Simulation summary

formula	space group	case	lab value	method	remark	result
GaAlN<sub>2</sub>	P3m1, #156	Si<sub>Al</sub> (site 3 of 3), 11.1% Si doping	-	DFT-LDA	-	calculated largest energy gap near the Fermi level 2.189 eV; calculated gap between the highest occupied and lowest unoccupied levels 0.000 eV
TiSn2SSe5	Cm	Sb substituting for Sn (next to 1 S and 5 Se), 1 in 6	-	PBE+D3(BJ)	-	ΔE<sub>sub</sub> 0.38 eV
SnGeO<sub>4</sub>	P2<sub>1</sub>/c, #14	-	-	PBE0@PBE	-	calculated electronic band gap 2.66 eV
Hg4ZnTe5	Imm2	(100) surface, 4.5 Å film	-	DFT-LDA	-	E<sub>vac</sub> − E<sub>CBM</sub> 3.75 eV
TaMo	Cmmm	(010) surface, 14.0 Å film	-	DFT-LDA	-	DOS within ~0.2 eV of E<sub>F</sub> 0.784 states/eV per atom
LiCaSn	P-6m2, #187	Zn<sub>Li</sub> (3-fold site), 1 out of 12	-	r2SCAN+rVV10	-	ΔE<sub>sub</sub> -0.03 eV
Ta<sub>2</sub>AsP	Imm2, #44	(010) slab, 6.8 Å slab	-	GGA-PBEsol	doubtful: it includes the strain energy of another functional's geometry	E<sub>surf</sub> 2.73 J/m2
TiCrSb<sub>2</sub>	P-3m1, #164	(11-20) slab, 6.1 Å slab	-	GGA-PBEsol	-	WF 4.34 eV
Pb<sub>5</sub>SSe<sub>2</sub>Te<sub>2</sub>	R3m, #160	-	-	GGA-PBEsol	-	enthalpy of formation -0.47 eV atom⁻¹
InGaS<sub>2</sub>	-	neutral Ga<sub>In</sub> in a sheet, relative to the pure elements, supercell of 36 atoms	-	GGA-PBE	-	formation enthalpy -0.34 eV
Janus PtSSe	P3m1	-	-	PET-OMAD-S (machine-learned potential)	doubtful: it includes the strain energy of another functional's geometry	enthalpy of formation -0.41 eV atom⁻¹
IrPtSi<sub>2</sub>	P2<sub>1</sub>/m, #11	(010) slab, 3.6 Å slab	-	GGA-PBE	-	E<sub>surf</sub> 1.36 J/m2
face-centered cubic Pd	-	Pt<sub>Pd</sub>, 1 out of 27	-	GGA-PBEsol	-	length of lattice vector a 3.879 Å; avg. dopant–NN distance (12 neighbors) 2.743 Å; ΔV<sub>atom</sub>/V<sub>atom</sub> 0.090 %
MgCd4HgSe6	Cm	-	-	LAK	-	direction-averaged hole mass m<sub>h</sub> (harmonic mean) 0.348 mₑ
alpha-cristobalite SiO<sub>2</sub>	-	(001) slab, 10.7 Å slab	SiO2 (amorphous): ionisation energy 9.4 eV	HSE	-	VBM depth below vacuum 9.36 eV
AlGaP<sub>2</sub>O<sub>8</sub>	C2, #5	-	-	GGA-PBEsol	-	mass density 2.702 g/cm3; mean nearest-neighbor separation 1.578 Å; length of lattice vector a 7.106 Å; b lattice parameter 7.089 Å; unit-cell edge length c 6.995 Å; interaxial angle β in the conventional cell 90.58 deg